Ni6BBi2 [Fm-3m], uniaxial strain ∥ [110]: +1% by r²SCAN -> electronic DOS in a window of about ±0.2 eV centered on the Fermi energy 0.788 states/eV per atom, E_strain 0.106 meV/atom, tension-positive uniaxial stress 0.468 GPa
SiTe2 (silicon ditelluride) [I4/mcm] by DFT-LDA -> electronic DOS in a window of about ±0.2 eV centered on the Fermi energy 0.432 states/eV per atom
NiPdZr4 [I422] by HSE -> electronic DOS in a window of about ±0.2 eV centered on the Fermi energy 0.726 states/eV per atom
Cu2Cd2PAs [P-6m2], cell parameters taken from Ca2Cu2PAs by DFT-LDA -> electronic DOS in a window of about ±0.2 eV centered on the Fermi energy 0.298 states/eV per atom
TaMoN [P4/nmm], at 3 GPa by BEEF-vdW -> electronic DOS in a window of about ±0.2 eV centered on the Fermi energy 0.271 states/eV per atom
Pd3Y2Zn [P4/mmm], +2% (001) biaxial strain by HSE (remark: doubtful: the k-mesh, or the interpolation on it, may be too coarse) -> electronic DOS in a window of about ±0.2 eV centered on the Fermi energy 0.503 states/eV per atom, E_strain 6.598 meV/atom, half-trace of the in-plane stress tensor (compression negative) 2.188 GPa
In2IrBa [Cmcm] by DFT-LDA -> electronic DOS in a window of about ±0.2 eV centered on the Fermi energy 0.524 states/eV per atom
Al4Ga3CuCa2 [P-4m2] by HSE -> electronic DOS in a window of about ±0.2 eV centered on the Fermi energy 0.183 states/eV per atom, modulus of rigidity (Hill average) 41.68 GPa, VRH Young's modulus 103.2 GPa, single-crystal elastic constant C11 116.2 GPa, single-crystal elastic constant C12 40.77 GPa, single-crystal elastic constant C13 31.31 GPa
Bi2NiMn6 [P-62m], -3% (10-10) biaxial strain by HSE -> electronic DOS in a window of about ±0.2 eV centered on the Fermi energy 0.188 states/eV per atom, highest spin moment of any atom 4.488 μB, E_strain 8.517 meV/atom, half-trace of the in-plane stress tensor (compression negative) -2.356 GPa
Bi2SnCd [P4/mmm] by r²SCAN -> electronic DOS in a window of about ±0.2 eV centered on the Fermi energy 0.506 states/eV per atom, average Fermi velocity 8.398 10⁵ m/s
PuAl3 [Pm-3m] by DFT-LDA (remark: not the ground state) -> electronic DOS in a window of about ±0.2 eV centered on the Fermi energy 1.957 states/eV per atom, average Fermi velocity 1.442 10⁵ m/s, spin polarization P close to the Fermi level 71.79 %, highest spin moment of any atom 4.689 μB
NbTaC2 [P-3m1], under 16 GPa pressure by rSCAN (remark: doubtful) -> electronic DOS in a window of about ±0.2 eV centered on the Fermi energy 0.438 states/eV per atom